First-principles data

[PBEsol + harmonic transition-state theory on rescaled r2SCAN geometries and vibrations] palladium silicide in P6̄2m, #189, B hopping between interstitial positions, along the fastest axis, almost isotropic, B₂H₆ and H₂ partial pressures of 1 bar each, dilute-solution approximation, compound formation neglected (remark: not checked against measurements; beyond the dilute limit, so only a formal value): log₁₀ of the permeability Φ (atoms m⁻¹ s⁻¹) at 400 °C = 11.4, log₁₀ of the permeability Φ (atoms m⁻¹ s⁻¹) at 800 °C = 17.6
[HSE06 on r2SCAN+rVV10 geometries] Tm-doped polar orthorhombic HfO₂ (Pca2₁) with Tm on 6.25% of cation sites and charge-compensating vacancies on 1.56% of O sites, fully relaxed Hf₃₀Tm₂O₆₃ supercell, one special quasi-random structure (remark: not checked against measurements; 4f levels left out): calculated band-gap energy (counting any defect levels) = 4.9 eV
[PBEsol + Kubo-Greenwood] amorphous Ru36Si54N10, melt-quenched, atoms at rest (remark: the same calculation in r2SCAN missed its lab check on glasses; the true value may be far higher, owing to localization; glasses richer in Si come out far too low; quenched so fast that a real film may be bonded otherwise; a learned potential made the glass): residual electrical resistivity ρ_res = 673 micro-ohm cm
[rev-vdW-DF2] bare rutile GeO2(110), ordered monolayer of C6H6O (R-OH → RO* + H*, R = phenyl, H* on a surface anion) (remark: not checked against measurements; sensitive to the slab's thickness; a small difference, which magnifies errors): reaction energy ΔEr per molecule inserted into the monolayer (from 2.80 to 3.74 molecules/nm², negative if downhill) = -0.8 eV